Calculated properties

When CuNaSnTe2 (Pnma, no. 62) is calculated with r2SCAN, the V/N is 28 Å³ per atom.

When YBi2ScO8 (C2) is calculated with r²SCAN+rVV10, the bulk modulus K is 145 GPa.